| Formula | Symmetry | Functional | Density of states within about 0.2 eV of the Fermi energy [states/eV per atom] |
|---|---|---|---|
| Hf5Pd | #123 | hybrid DFT (HSE06) | 0.722 |